{"formula": "tetragonal CaCoRuGe2", "sg": "I-4m2", "xc": "optB88-vdW", "formation energy per atom [eV/atom]": -0.48}
{"formula": "tetragonal MoRe8", "sg": "I4/mmm", "xc": "PBEsol", "formation energy per atom [eV/atom]": 0.27}
{"formula": "trigonal MoSn3S7Se", "sg": "P3m1", "xc": "TPSS", "remark": "doubtful: it includes the strain energy of another functional's geometry", "formation energy per atom [eV/atom]": -0.37}
{"formula": "tetragonal MgAu2GeS4", "sg": "I-4", "xc": "SG4", "remark": "doubtful: it includes the strain energy of another functional's geometry", "formation energy per atom [eV/atom]": -0.33}
{"formula": "trigonal SrMgAg2Si2", "sg": "P-3m1", "xc": "r2SCAN+SOC", "formation energy per atom [eV/atom]": -0.22}
{"formula": "rhombohedral Sr3Ca3SnS8", "sg": "R-3m", "xc": "r2SCAN", "formation energy per atom [eV/atom]": -2.07}
{"formula": "KAuBr2", "sg": "P63/mmc", "xc": "r2SCAN", "formation energy per atom [eV/atom]": -1.11}
{"formula": "hexagonal TiPdS2", "sg": "P-6m2", "xc": "RPA@r2SCAN", "remark": "doubtful: it includes the strain energy of another functional's geometry", "formation energy per atom [eV/atom]": -1.00}
{"formula": "rhombohedral Ba3La4O9", "sg": "R-3", "xc": "PBEsol", "formation energy per atom [eV/atom]": -3.07}
{"formula": "CoPt3Si8", "sg": "Pm-3m", "xc": "AM05", "formation energy per atom [eV/atom]": -0.56}
{"formula": "monoclinic SrP", "sg": "C2/m", "xc": "PBEsol", "formation energy per atom [eV/atom]": -0.88}
{"formula": "NiAl2", "sg": "Immm", "xc": "RPA@r2SCAN", "remark": "doubtful: it includes the strain energy of another functional's geometry", "formation energy per atom [eV/atom]": -0.37}